| Compound | Space group | Case | Theory | Remark | Result |
|---|---|---|---|---|---|
| Ca₂PbBr₆ (calcium lead bromide) | C2/m | - | LDA | doubtful: it includes the strain energy of another functional's geometry | enthalpy of formation -1.95 eV atom⁻¹ |
| K2NaIrH6 | Fm-3m | +1.6% biaxial strain in the (110) plane | DSH | - | calculated min. direct gap 5.854 eV |
| delafossite YCuO₂ | R-3m | under biaxial strain of -1% in the (11-20) plane | r2SCAN | - | lowest q = 0 optical phonon frequency ν_opt (minus sign if imaginary) 125.3 1/cm; mean electronic dielectric constant ε_∞ 4.665; long-wavelength index of refraction (isotropic average) 2.160 |
| Nb₄SiGeC₂ | P-6m2 | - | PET-OMat-S (machine-learned potential) | - | Voigt–Reuss–Hill shear modulus 109.4 GPa; Young's modulus E in the Hill approximation 276.1 GPa; elastic stiffness constant C11 303.6 GPa; elastic stiffness constant C12 111.0 GPa; elastic stiffness constant C13 150.2 GPa; elastic stiffness constant C33 318.4 GPa |
| CdHgMn₂Te₄ (cadmium mercury manganese telluride) | P3m1 | lattice fixed to that of CdHgZn₂Te₄ | TASK | - | total magnetic moment per atom 1.25 μB/atom |
| RbPdO₆Br | P312 | - | r2SCAN+D3(BJ)-ATM | - | calculated band-gap energy 1.95 eV |
| CsBeP | P-6m2 | - | PET-MAD-S 1.6 (machine-learned potential) | without LO-TO splitting | highest-frequency Γ mode without LO–TO splitting 565 1/cm |
| Pd-Zn compound Pd₃Zn | I4/mmm | - | OFR2 | - | mean density of states in a window of roughly ±0.2 eV centred on E_F 0.835 states/eV per atom; average Fermi velocity 2.679 10⁵ m/s |
| Sc-Rh-Au compound ScRhAu₂ | P4/mmm | +3% uniaxial deformation along [110] | PBEsol | - | average volume per atom 16.3 Å3/atom |
| Sn₄Si₃C | P3m1 | - | PBEsol | - | Debye temperature (elastic) 310.7 K |
| LaPtSbO6 | P312 | -1.6% biaxial strain in the (0001) plane | r2SCAN | - | (0001) out-of-plane strain 2.005 % |
| BaMgAg₂Si (barium magnesium silver silicide) | I-4m2 | lattice fixed to that of BaMgAg₂Al | HSE06 | - | lowest q = 0 optical phonon frequency ν_opt (minus sign if imaginary) 57.37 1/cm |
| Lu₂BiAsO₈ | C2 | under biaxial strain of +1.2% in the (001) plane | r2SCAN | doubtful: the cells may differ in a second way, such as a distortion that only some of them made, so their differences needn't come from the stated change; without LO-TO splitting | highest-frequency Γ mode without LO–TO splitting 782 1/cm |
| Ti-Pt compound TiPt₃ | I4/mmm | - | r2SCAN-L | - | enthalpy of formation -0.80 eV atom⁻¹ |
| Sc₃Al₂AgSe₈ (scandium aluminum silver selenide) | R3m | - | BEEF-vdW | - | enthalpy of formation -1.19 eV atom⁻¹ |
| Ti-Co-Pt compound TiCo₂Pt | P4/mmm | under biaxial strain of -0.75% in the (001) plane | SevenNet-l3i5 (machine-learned potential) | - | strain energy per atom 1.173 meV per atom; mean in-plane normal stress in the tension-positive convention -1.965 GPa |
| MAX-phase Zr₂InN | - | under biaxial strain of +2% in the (11-20) plane | PET-OMAD-S (machine-learned potential) | - | strain energy per atom 9.661 meV per atom; mean in-plane normal stress in the tension-positive convention 4.555 GPa |
| Hf-Ti-Mo-Pd compound HfTiMoPd | F-43m | lattice fixed to that of HfTiMoCu | r2SCAN | - | avg. NN distance r_NN 2.759 Å; ⟨d⟩ from the Pd site to its 8 NNs 2.759 Å |
| rhodium monoboride | Immm | - | PBEsol | - | mean density of states in a window of roughly ±0.2 eV centred on E_F 0.467 states/eV per atom; average Fermi velocity 3.546 10⁵ m/s; Drude ħω_p (rms average over x, y and z) 4.397 eV; ρ × λ (directional average) 11.22 10⁻¹⁶ Ω m² |
| SbN₂F₅ | Immm | - | rVV10 | - | Voigt–Reuss–Hill shear modulus 8.72 GPa; Young's modulus E in the Hill approximation 22.07 GPa; Poisson's ratio (Voigt–Reuss–Hill average) 0.266 |
| LuScTe₂BrCl | Pmm2 | under biaxial strain of -1.5% in the (001) plane | HISS | - | calculated band-gap energy 1.48 eV |
| chalcopyrite CuBSe2 | I-42d | - | MS2 | doubtful: it includes the strain energy of another functional's geometry | enthalpy of formation -0.11 eV atom⁻¹ |
| Al₇P₃Bi₂Sb₂ | R3m | - | PET-OMAD-S (machine-learned potential) | - | bulk modulus B 58 GPa |
| Ti-Pt-Pd-Ga compound Ti₂PtPdGa₂ | P-6m2 | - | PBEsol | - | enthalpy of formation -0.78 eV atom⁻¹ |
| HfTiSe2Te2 | Pm | +1% biaxial strain in the (100) plane | r2SCAN+D3(BJ) | - | average volume per atom 26.7 Å3/atom |
| Be2HgZn3Te6 | P3m1 | - | PBEsol | doubtful | mean electronic dielectric constant ε_∞ 9.386; long-wavelength index of refraction (isotropic average) 3.064 |
| PtPd2Al | P4/mmm | - | PBEsol | - | enthalpy of formation -0.66 eV atom⁻¹ |
| RbNaCdTe₂ (rubidium sodium cadmium telluride) | I-4m2 | - | r2SCAN | - | calculated min. direct gap 1.556 eV |
| La2AlPtGe2 | Pc | - | BEEF-vdW | - | average volume per atom 23.8 Å3/atom |
| MgMoO4 | I41/a | - | PBEsol | - | bulk modulus B 102 GPa |
| Ti-Pt-Cu compound TiPtCu₄ | F-43m | under +1.5% shear between [110] and [001] | PET-OMat-S (machine-learned potential) | - | strain energy per atom 0.549 meV per atom; shear stress σ_s 0.899 GPa |
| CdPt₅As (cadmium platinum arsenide) | P4/mmm | - | r2SCAN+D3(BJ)-ATM | - | average volume per atom 16.2 Å3/atom |